An N atom (in a molecule with no bond to the surface; bonded to 2 C and Zr; accepting an H bond from O; one of 3 alike) of intact adsorbed ZrCp(NMe2)3 on hydroxylated α-Al2O3(0001) (15.3 bridging OH/nm²) (coverage 0.73 × 10¹⁴ cm⁻²) was studied in r2SCAN ΔSCF on r2SCAN+rVV10 geometries (remark: not checked against measurements), where its core-level N 1s binding-energy shift (relative to N bonded to 2 C and Zr in gaseous ZrCp(NMe2)3, a mean over 3 such atoms) equals -0.96 eV, its initial-state part of the N 1s shift (relative to N bonded to 2 C and Zr in gaseous ZrCp(NMe2)3, a mean over 3 such atoms) equals -0.14 eV and its final-state (screening) part of the N 1s shift (relative to N bonded to 2 C and Zr in gaseous ZrCp(NMe2)3, a mean over 3 such atoms) equals -0.82 eV.